[DFT (r2SCAN)] cubic intermetallic YbNi4Cd(110) surface (F-43m), YbNi2Cd termination above 2 Ni: WF = 3.54 eV
[DFT (r2SCAN)] orthorhombic calcium platinum germanide CaPtGe2(010) surface (Cmcm), a half-occupied layer of Ca termination above Ge: WF = 2.61 eV
[DFT (r2SCAN)] cubic zirconium zinc nitride Zr3Zn3N(110) surface (Fd-3m), a half-occupied layer of Zn termination above Zr2Zn3N: WF = 3.67 eV
[DFT (r2SCAN)] tetragonal Zr2Cu2Si2AsP(101) surface (P4mm), As termination above CuSi: WF = 5.01 eV
[DFT (r2SCAN)] monoclinic nickel zinc boride Ni3ZnB2(20-1) surface (C2/m), B termination above Ni: WF = 4.94 eV
[DFT (r2SCAN)] monoclinic strontium magnesium silicide Sr11Mg2Si10(001) surface (C2/m), a half-occupied layer of Sr termination above Sr and Si: WF = 2.16 eV
[DFT (r2SCAN)] tetragonal intermetallic CaNiGa6(100) surface (P4/mmm), 4 Ga termination above CaNiGa2: WF = 4.56 eV
[DFT (r2SCAN)] cubic vanadium telluride V3Te(100) surface (Pm-3n), V2Te termination above V: WF = 3.71 eV
[DFT (r2SCAN)] hexagonal intermetallic YPt2Sn(0001) surface (P6_3/mmc), a half-occupied layer of Pt termination above Sn: WF = 4.49 eV
[DFT (r2SCAN)] hexagonal intermetallic HoAgSn(0001) surface (P6_3mc), Ho termination above Sn: WF = 3.12 eV
[DFT (r2SCAN)] rhombohedral platinum boride Pt3B2(01-12) surface (R-3c), Pt termination above B: WF = 5.28 eV
[r²SCAN+rVV10] hexagonal holmium antimonide Ho5Sb3(10-11) surface (P6_3/mcm), a half-occupied layer of Ho termination above Sb: WF = 3.19 eV